Calculated properties

Q: What does TASK on r2SCAN geometries give for the 4H polytype of SiC (P6₃mc) with indium substituted for 6.25% of its carbon atoms (3.0×10²¹ dopants per cm³) (periodic array of neutral dopants, site beside 4 Si (hexagonal), at the undoped r2SCAN lattice, site symmetry 3m, no spin-orbit coupling) (remark: not checked against measurements; another form is close in energy, and other methods may prefer it)?
A: The calculated mean energy of the lowest majority-spin impurity band in the gap (above the valence band edge) is 0.38 eV, the calculated bottom of the lowest majority-spin impurity band in the gap (above the valence band edge) is -0.07 eV, the calculated top of the lowest majority-spin impurity band in the gap (above the valence band edge) is 0.74 eV, the occupancy of the lowest majority-spin impurity band in the band gap is 100 %, the share on In of the lowest majority-spin impurity band in the gap is 18 % and the share on In's neighbors of the lowest majority-spin impurity band in the gap is 28 %.

Q: What does optB88-vdW//rev-vdW-DF2 give for an adlayer of CH3O on Al-terminated Al3Ti(110) (1.4 nm² cell) (remark: not checked against measurements)?
A: The ΔEf per adsorbate at θ = 0.7 nm⁻² (ref. CH4(g), H2O(g), H2(g)) is -0.40 eV, the ΔEf per adsorbate at θ = 2.9 nm⁻² (ref. CH4(g), H2O(g), H2(g)) is -0.49 eV, the ΔEf per adsorbate at θ = 4.3 nm⁻² (ref. CH4(g), H2O(g), H2(g)) is -0.45 eV, the ΔEf per adsorbate at θ = 5.7 nm⁻² (ref. CH4(g), H2O(g), H2(g)) is -0.40 eV and the ΔEf per adsorbate at θ = 7.1 nm⁻² (ref. CH4(g), H2O(g), H2(g)) is -0.38 eV.

Q: What does B2GP-PLYP-D3(BJ)//ωB97X-D3(BJ) give for the gas-phase dissociation MgEt(OH) → MgEt + OH (remark: not checked against measurements)?
A: The energy required to break the bond at T = 0 K is 4.68 eV.

Task: estimate the B2GP-PLYP-D3(BJ)//ωB97X-D3(BJ) result for the gas-phase dissociative ionization e⁻ + CF3COMe → CF3⁺ + CH3CO + 2 e⁻ (parent molecule: 1,1,1-trifluoroacetone) (remark: this method's mean absolute error is over its lab check's limit).
Answer: thermochemical threshold Eth(0 K) 12.54 eV

Q: What does r2SCAN+rVV10 give for the reaction O-H* + Ru(EtCp)(dmpd) → O-Ru(dmpd)* + EtCpH (Ru(EtCp)(dmpd) = (2,4-dimethylpentadienyl)(ethylcyclopentadienyl)ruthenium) on OH- and NH-terminated β-Si3N4(0001) (6.0 OH/nm², 6.0 NH/nm²) (1.50 nm² cell) (remark: this method missed its lab check on barriers; the slab has a lower form)?
A: The activation energy from the adsorbed state is 1.71 eV and the saddle-point energy relative to the isolated reactants is 0.70 eV.

Task: estimate the DFT (PBEsol) result for the band of the torsion of CH3 bonded to three Ru (one mode per cell) at the reacting site before the step Me* + H* → CH4 (earlier: CH4 dissociates at a bond to H) on clean (0001) surface of ruthenium (1.0 nm² cell) (remark: not checked against measurements).
Answer: integrated IR absorption intensity per cell, polarised along the surface normal 0.0 km/mol

Q: What does HSE06 on r2SCAN geometries give for an O atom (bonded to 3 In at 2.08 to 2.29 Å) in amorphous In2O3 (defect-free, quenched sample 2) (remark: such values missed their lab check; a learned potential made the glass; the sign means little, as η is near 1)?
A: The ¹⁷O quadrupolar coupling constant C_Q is 4.69 MHz.

Q: What does DFT (r2SCAN) give for a Ga atom (neighbours O at 1.82, 1.85 and 1.86 Å; H at 1.60 Å; nearest metal Ga at 3.05 Å; 1.6 Å from the defect) at interstitial H (charge -1; as H on metal; nearest metals Ga at 1.6 Å, In at 1.9 Å, Ga at 2.7 Å, In at 2.9 Å and Ga at 3.0 Å) in amorphous In-Ga oxide (In:Ga = 1:1) (remark: such values missed their lab check; a learned potential made the glass; usually not the lowest form at this charge)?
A: The nuclear quadrupole coupling constant C_Q of ⁷¹Ga is 16.4 MHz and the ηQ is 0.20.

Q: What does LAK on r2SCAN geometries give for an O atom (bonded to 2 In and 1 Zn; 3.28 Å from the defect) at an O vacancy (charge +2; the missing O was bonded to 2 In and 1 Ga; nearest metals In at 2.1 Å, In at 2.3 Å, Ga at 2.7 Å, Ga at 3.3 Å and Ga at 3.9 Å) in amorphous InGaZnO4 with a low mass density of 4.75 g cm⁻³ (remark: such values missed their lab check; a learned potential made the glass)?
A: The ¹⁷O quadrupolar coupling constant C_Q is 4.77 MHz.

Q: What does vdW-DF2 give for HfCl4/(2×2)-O/Ir(111) with a quarter monolayer of fcc-site O (coverage 0.98 per nm², intact) (remark: not checked against measurements)?
A: The E_ads (negative for stable adsorption) is -1.27 eV.

Task: estimate the scalar-relativistic r2SCAN result for an isolated pair of neutral Sr and Hf atoms (lowest electronic state found, the interaction energy over the bare nuclei's repulsion) (remark: not checked against measurements).
Answer: screening function Φ(R = 0.8 Å) 0.0115, screening function Φ(R = 0.9 Å) 0.00803 and screening function Φ(R = 1 Å) 0.00566

Task: estimate the harmonic transition-state theory on r2SCAN+rVV10//rev-vdW-DF2 result for *AlCl2 → *AlCl + *Cl over Mo(110) (remark: the same calculation in rev-vdW-DF2 missed its lab check on barriers).
Answer: log10(kf/s⁻¹) at 200 °C 12.1, log10(kf/s⁻¹) at 300 °C 12.1, log10(kf/s⁻¹) at 400 °C 12.2 and lg(k_rev/s⁻¹) at 300 °C, site-normalised, unit coverages 5.6